Task: estimate the optB88-vdW//r2SCAN+rVV10 result for H2O adsorbed on a full inhibitor layer of HCOOH (bound by HCOOH + OH* → CHO2* + H2O; 6.7 per nm²) on amorphous HfO2 with 6.7 OH per nm² (1.19 nm² cell) (remark: r2SCAN+rVV10 missed its lab check on layers' densities and losses; one patch of a glass that a learned potential made).
Answer: molecular adsorption energy (negative if bound) -0.69 eV